Calculated properties

* c-BN, Ni_{B}, charge +1, spin 1, about Cs symmetry, nucleus: B with 4 N at 1.53 to 1.57 Å, 2.61 Å from the atom with the most spin, mean of 2 alike: r2SCAN on HSE06 geometries quadrupole coupling eQVzz/h of ¹¹B -0.25 MHz, net spin on the atom (in its Voronoi cell) 0.003 electrons